Task: estimate the PBEsol+U result for CuNb2O6 [Pbcn].
Answer: ε(0) 24.9
Experiment gives CuNb2O6 (phase not stated) a static permittivity of 17.1 (ceramic, at microwave frequencies).

Task: estimate the DFT-r2SCAN result for BiScO3 [Pnma].
Answer: ε(0) 39.7

Task: estimate the r2SCAN and HSE06 result for cubic Ba₂InRuO₆ [No. 225].
Answer: ε(0) 22.4

Task: estimate the r2SCAN and r2SCAN+rVV10 result for trigonal ZrWMoO₈ [No. 156].
Answer: ε(0) 11.2